Formula, Symmetry, Case, Method, Valence band maximum below the vacuum level [eV]
(101)-oriented WCuBa2O6 surface, "I4/mmm, no. 139", "terminated by a half layer of Cu over BaO2, from the bulk band edges", DFT-r2SCAN, 4.58